clean Rh(111), surface Rh atom (bonded to 9 Rh, and to N and Si of the adsorbate; 0.1 Å above the adsorbate-free surface's top heavy atom) beside reacted SiH2(NMe2)2 (split into C4H12N2Si (on Rh) and 2 × H (on Rh)), coverage 1.01 × 10¹⁴ cm⁻² / r2SCAN ΔSCF on r2SCAN+rVV10 geometries (remark: its lab check passed, but had no case like this; other products may be lower) / binding energy Eb of the rhodium 3d5/2 level with respect to the Fermi energy after calibration to one experimental line 307.21 eV / Rh 3d5/2 binding energy shift relative to the substrate peak -0.01 eV / initial-state component of the Rh 3d5/2 binding energy shift with respect to the substrate line -0.18 eV / final-state contribution to the Rh 3d5/2 core-level shift relative to the substrate peak 0.17 eV
In3AlAs4 (space group P-43m, no. 215), ruthenium-on-aluminum substitution (Ru_Al), ordered alloy, elemental reference states for all atomic chemical potentials / r2SCAN+rVV10 with HSE06 band edges (remark: not checked against measurements) / defect formation energy with EF halfway between the VBM and CBM 2.52 eV / energetically most favorable charge state, Fermi level halfway between VBM and CBM 1 e
amorphous indium gallium zinc oxide with an atomic ratio of In:Ga:Zn = 3:2:1, O atom (neighbours Ga at 1.93 Å (which has 4 O), In at 2.25 Å (6 O), Zn at 2.25 Å (5 O), In at 2.32 Å (5 O), In at 2.55 Å (6 O); 2.96 Å from the defect) at an O vacancy (charge +1; the missing O was bonded to 1 In, 1 Ga and 1 Zn; nearest metals In at 2.2 Å, Ga at 2.5 Å, Zn at 2.6 Å, Zn at 2.7 Å and In at 3.4 Å) / r²SCAN (remark: a learned potential made the glass; it may ionize in a larger cell; this form is never the stable one in HSE06) / local s spin magnetization inside the PAW sphere 0.012 electrons / on-site p spin magnetisation within the PAW radius 0.020 electrons
a free-standing (001) film of 6 cation layers cut from tetragonal (P42/nmc) Hf0.5Zr0.5O2, indexed on a 3.6 × 3.6 × 5.2 Å cell, Hf and Zr in alternate planes, with 1 × (3 O replaced by 2 N) on each face per 26 Å² cell / r2SCAN+rVV10 (remark: not checked against measurements; the film left that phase as it relaxed, and what it became depends on the search) / area-normalized excess energy ΔE/2A (average of both faces, relative to the crystal and free NH3 and H2O at 0 K) 5.044 J m⁻² / relative energy (references: monoclinic P21/c bulk, free NH3 and free H2O, 0 K) 1439.6 meV per cation / ΔE_rxn for the bare film reacting with NH3 to release H2O, per 3 O exchanged for 2 N (negative = exothermic) 5.347 eV / vacuum-level difference ΔE_vac between the two sides (absolute value) 0.00 eV
orthorhombic (Pca2_1) Hf0.5Zr0.5O2(001) ferroelectric capacitor with Mo(110) electrodes at zero bias, 8 cation planes thick, ordered alloy, bcc Mo strained to fit the film, abrupt single-domain model, polarization counted from cubic fluorite, with 1/2 O removed for each outermost cation at its top interface, polarized toward the top interface / RPBE on r2SCAN+rVV10 geometries (remark: not checked against measurements) / n-type Schottky barrier shift at the top interface with respect to the stoichiometric case -0.40 eV
Mo-doped SnO2 (P42/mnm, 2.08% of Sn sites substituted, 5.7×10²⁰ cm⁻³), periodic charge-neutral doping, pristine r2SCAN lattice constants, SOC not included / LAK on r2SCAN geometries (remark: not checked against measurements) / valence-band shift ΔEv relative to the undoped crystal, aligned at the host cores 0.001 eV / unfolded spectral weight of the valence band maximum 100 % / proportion of the VBM wavefunction residing on Mo 0.0 % / valence band edge spin splitting (minority minus majority) 0.003 eV / shift of the conduction band minimum on doping, referenced to the host atomic cores 0.069 eV / CBM spectral weight 98 %
wurtzite-structure AlN containing 25 at.% magnesium and 12.5 at.% tantalum relative to total cations, σ = 0, single SQS configuration, Al30Mg12Ta6N48 / HSE06 on r2SCAN+rVV10 geometries (remark: this method missed its lab check) / calculated energy band gap (counting any defect levels) 2.75 eV
amorphous TiO2 with 4.1 OH per nm², Mo(CO)6 adsorbed, 1.46 nm² cell, gas at 10 Pa / transition-state theory on HSE06-D3(BJ)//r2SCAN+rVV10 (remark: not checked against measurements; one patch of a glass that a learned potential made) / log10 of the equilibrium fractional coverage by the intact molecule at 250 °C, ignoring reactions -4.8
In2O3 (amorphous), In atom (bonded to 6 O; to 5 O without the defect; 2.52 Å from the defect) at interstitial H (charge +1; as a hydroxyl; nearest metals In at 2.5 Å, In at 2.6 Å, In at 2.7 Å, In at 2.8 Å and In at 3.0 Å) / LAK on r2SCAN geometries (remark: such values missed their lab check, which had only other elements; a learned potential made the glass) / ¹¹⁵In nuclear quadrupole coupling constant (C_Q) 302 MHz
a (100) superlattice of rutile TiO2 and SnO2, 5 and 1 cation planes in turn, stress-free, space group P2/m / r2SCAN+rVV10 (remark: not checked against measurements; the rutile cell can't hold a distortion that may lower it) / effective coordination number of Sn 6 / maximum displacement of tin atoms from their ideal sites 0.00 Å / maximum displacement of oxygen atoms from their ideal sites 0.10 Å
α-Al2O3 (space group R-3c, no. 167), carbon-on-aluminum substitution (C_Al), charge -1, atom: O with 1 C at 1.50 Å and 3 Al at 1.94 to 2.12 Å, 1.5 Å from the defect / PBEsol ΔSCF on r2SCAN geometries (remark: such values missed their lab check) / EB(O 1s) − EB(O 1s, perfect crystal) 0.49 eV
the gas-phase ligand exchange AlCl3 + AlI3 → AlCl2I + AlClI2 / ωB97M-V//ωB97X-D3(BJ) (remark: not checked against measurements) / ΔHr(T = 298 K) 1.5 kJ/mol / reaction free energy ΔG at 100 °C and 1 bar -6.4 kJ/mol / reaction free energy ΔG at 200 °C and 1 bar -8.6 kJ/mol / reaction free energy ΔG at 300 °C and 1 bar -10.9 kJ/mol / reaction free energy ΔG at 400 °C and 1 bar -13.2 kJ/mol